Simulation summary

Compound, Space group, Case, Theory, Surface formation energy [J/m²]
ScMn2GaGe, I4mm, (116) surface, r²SCAN, 1.28